Compound & Symmetry & Theory & p-type Fermi-level pinning energy relative to the valence band maximum [eV] & n-type pinning energy below the conduction band minimum [eV] \\
\hline
AlCuBr$_{4}$ & P$\bar{4}$2c, #112 & r2SCAN+rVV10 with HSE06 band edges & -0.08 & 2.49 \\
Cd3Se2S & Cc & r2SCAN+rVV10 with HSE06 band edges & -0.14 & -0.90 \\
ZnMgS$_{2}$ & Pmc2$_{1}$, #26 & r2SCAN with HSE06 band edges & 0.22 & 0.11 \\
BeZnSn2As4 & I-4 & r2SCAN with HSE06 band edges & -0.28 & 0.04 \\
AlGa$_{7}$O$_{12}$ & P$\bar{1}$, #2 & r2SCAN with HSE06 band edges & 0.89 & -0.51 \\
Na2PbI4 & Cmmm & r2SCAN+rVV10 with HSE06 band edges & 0.43 & 1.36 \\
GaIn$_{3}$O$_{6}$ & Ia$\bar{3}$, #206 & r2SCAN with HSE06 band edges & 0.99 & -1.64 \\
AlGa$_{7}$P$_{8}$ & F$\bar{4}$3m, #216 & r2SCAN with HSE06 band edges & -0.43 & -0.16 \\